Calculated properties

Crystal & Space group & Case & Theory & Remark & Result \\
\hline
Al2 Mg1 N4 Zr1 & No. 166 & - & r²SCAN & - & incompressibility 189 GPa \\
Cu1 Se1 & No. 166 & - & r2SCAN+rVV10 & the crystal is unstable & exothermicity of the O2 uptake reaction 3.16 eV per molecule \\
O5 Y2 Zr1 & No. 62 & - & r²SCAN & - & calculated energy gap 3.7 eV \\
SbAsSe4 & P1 & - & r2SCAN+rVV10 & - & theoretical density 5.17 g cm⁻³; decomposition energy ΔE_d (compound minus competing phases) 21 meV/atom; crystal binding energy relative to isolated atoms 2.93 eV per atom \\
α-SrCr2O4 & - & - & r2SCAN+U & - & theoretical density 4.83 g cm⁻³; decomposition energy ΔE_d (compound minus competing phases) -63 meV/atom \\
Cu1 O2 Y1 & No. 123 & - & r²SCAN & - & ΔE_f -2.2 eV per atom \\
O5 Sn1 W1 & No. 4 & - & r2SCAN+rVV10 & - & theoretical density 7.62 g cm⁻³; decomposition energy ΔE_d (compound minus competing phases) 34 meV/atom; crystal binding energy relative to isolated atoms 5.87 eV per atom \\
ZrRuF8 & P21/c & - & r2SCAN+rVV10 & - & largest atomic magnetic moment 1.07 Bohr magnetons; J_s 0.00 T; energy advantage of parallel spin alignment over the best alternative arrangement -22 meV per magnetic atom \\
Cu3 O6 V1 & No. 2 & - & HSE & - & calculated energy gap 2.2 eV \\
In4 O5 W1 & No. 12 & - & r²SCAN & - & theoretical density 6.25 g cm⁻³; decomposition energy ΔE_d (compound minus competing phases) 102 meV/atom; crystal binding energy relative to isolated atoms 4.64 eV per atom; D(E_F) 0.10 per eV per atom \\
Ag3 B2 & No. 147 & - & r²SCAN & - & average volume per atom 13 Å³ per atom \\
C3 Mn2 V2 & No. 166 & (10-17) surface plane & r²SCAN & - & E_vac − E_F 4.3 eV \\
Cu19 Pd7 Pt6 & No. 225 & - & r²SCAN & - & net magnetization 0.0 μB/atom \\
Cu1 Hg2 Pt2 & No. 139 & - & r²SCAN & - & average volume per atom 17 Å³ per atom \\
Ni3SiH & Pm-3m & - & r²SCAN & - & shear modulus 82 GPa; Young modulus 219 GPa \\
In1 Sb1 Sn3 & No. 74 & (105) surface plane & r2SCAN+rVV10 & - & E_vac − E_F 4.3 eV \\
NbMoSn2 & P21 & - & r²SCAN & - & calculated energy gap 0.0 eV \\
Ti3Sn & Pm-3n & (221) surface & r²SCAN & - & γ_surf 1.8 J m-2 \\
Mn3 Mo1 Nb1 P5 & No. 11 & - & r2SCAN+rVV10 & - & average volume per atom 14 Å³ per atom \\
H6 Sr1 Ti2 & No. 14 & - & r2SCAN+rVV10 & - & net magnetization 0.0 μB/atom \\
Si5 Y2 & No. 59 & - & r²SCAN & - & net magnetization 0.0 μB/atom \\
BiScSe3 & P63/mmc & - & r2SCAN+rVV10 & - & average volume per atom 29 Å³ per atom \\
Fe3Sb2 & R-3m & - & PET-OMat, harmonic, on a structure that the potential relaxed and DFT didn't & - & MLIP-predicted lowest ω_opt(Γ) (< 0 if imaginary) 77 cm⁻¹; highest zone-centre mode wavenumber from an ML force field neglecting LO/TO splitting 220 cm⁻¹; minimum phonon frequency over cell-doubling q-points with a machine-learned interatomic potential (negative values denote imaginary frequencies) 51 cm⁻¹; imaginary soft-mode frequency from an ML potential (most negative value, 0 if none) 0 cm⁻¹; highest phonon wavenumber calculated with a machine-learning force field 229 cm⁻¹; average phonon frequency from a machine-learning interatomic potential 137 cm⁻¹ \\
Mg2BeSi3N6 & P1 & - & r²SCAN & - & ΔE_f -1.3 eV per atom \\